{"formula": "Co2Al2Ge", "sg": "#164", "xc": "PBEsol+DMFT", "largest paramagnetic-state d-shell local moment at long times [μ_B]": 0.121, "largest instantaneous d-shell magnetic moment [μ_B]": 1.330, "mass enhancement m*/m": 1.296}
{"formula": "Ti2ZrMoSe8", "sg": "#12", "case": "+1.5% biaxial strain in the (100) plane", "xc": "PBEsol+DMFT", "largest paramagnetic-state d-shell local moment at long times [μ_B]": 1.384, "largest instantaneous d-shell magnetic moment [μ_B]": 2.191}
{"formula": "CoNi2In3", "sg": "#164", "xc": "PBEsol+DMFT", "largest paramagnetic-state d-shell local moment at long times [μ_B]": 0.487, "largest instantaneous d-shell magnetic moment [μ_B]": 1.417, "mass enhancement m*/m": 1.585}
{"formula": "Hf2TiPd2Ni2P4", "sg": "#6", "case": "at 8 GPa", "xc": "PBEsol+DMFT", "largest paramagnetic-state d-shell local moment at long times [μ_B]": 0.089, "largest instantaneous d-shell magnetic moment [μ_B]": 1.602, "mass enhancement m*/m": 1.111}
{"formula": "Ti2SiN", "sg": "#166", "xc": "PBEsol+DMFT", "largest paramagnetic-state d-shell local moment at long times [μ_B]": 0.119, "largest instantaneous d-shell magnetic moment [μ_B]": 1.557, "mass enhancement m*/m": 1.177}
{"formula": "Co4Al3Si", "sg": "#123", "case": "at 5 GPa", "xc": "PBEsol+DMFT", "largest paramagnetic-state d-shell local moment at long times [μ_B]": 0.239, "largest instantaneous d-shell magnetic moment [μ_B]": 1.315, "mass enhancement m*/m": 1.471}
{"formula": "NbSn", "sg": "#139", "xc": "PBEsol+DMFT", "largest paramagnetic-state d-shell local moment at long times [μ_B]": 0.122, "largest instantaneous d-shell magnetic moment [μ_B]": 1.731, "mass enhancement m*/m": 1.121}
{"formula": "V2Pt3S4Se6", "sg": "#156", "case": "+1.5% biaxial strain in the (0001) plane", "xc": "PBEsol+DMFT", "largest paramagnetic-state d-shell local moment at long times [μ_B]": 1.539, "largest instantaneous d-shell magnetic moment [μ_B]": 2.159, "mass enhancement m*/m": 2.456}